DFT results

With transition-state theory on optB88-vdW//r2SCAN+rVV10, we obtain for MoCl5 adsorbed on a full inhibitor layer of acetic acid (bound by AcOH + OH* → C2H3O2* + H2O; 5.4 per nm²), less one molecule per cell, on amorphous Al₂O₃ with 7.2 OH per 100 Å² of surface (1.11 nm² surface unit cell, gas-phase pressure of 10 Pa) (remark: not checked against measurements; one patch of a glass that a learned potential made; the reference layer relaxed to a lower form; the slab has a lower form; with estimated vibrations) a log10 of the equilibrium fractional coverage by the intact molecule, ignoring reactions (400 °C) of -6.3.
With transition-state theory on optB88-vdW//r2SCAN+rVV10, we obtain for (cyclopentadienyl)tris(dimethylamido)hafnium adsorbed on a full inhibitor layer of bis(dimethylamino)dimethylsilane (bound by SiMe2(NMe2)2 + H* → SiC4H12N* + C2H7N; 2.1 per nm²) on amorphous SiO₂ with 4.1 OH per 100 Å² of surface (1.45 nm² surface unit cell, gas-phase pressure of 10 Pa) (remark: not checked against measurements; one patch of a glass that a learned potential made; the slab has a lower form; with estimated vibrations) a log10 of the equilibrium fractional coverage by the intact molecule, ignoring reactions (250 °C) of -5.3.